Calculated properties

r²SCAN ΔSCF on r²SCAN+rVV10 geometries gives a surface Al atom (bonded to 3 N and F; 1.8 Å below the adsorbate-free surface's top heavy atom) beside intact adsorbed BCl3 on AlN(0001), with three F for every four top Al atoms (coverage 1.00 per nm²) (remark: its lab check passed, but had no case like this; the slab has an unscreened polarization field; the slab's own field lowers the top's lines by roughly 0.55 eV against the substrate's; a bond of the surface opens) an Al 2p3/2 core-level shift with respect to the substrate line of 0.91 eV and an initial-state term of ΔEB(Al 2p3/2) relative to the substrate line of 0.63 eV.
PBEsol ΔSCF on r²SCAN+rVV10 geometries gives a surface Al atom (bonded to 6 O; 0.7 Å below the adsorbate-free surface's top heavy atom) beside reacted SiMe2Cl2 (split into C2H6ClSi (on O) and Cl (on Al)) on clean (0001)-oriented α-Al2O3 surface (adsorption density 0.73 nm⁻²) (remark: its lab check passed, but had no case like this; other products may be lower) an Al 2p3/2 core-level shift with respect to the substrate line of 0.06 eV.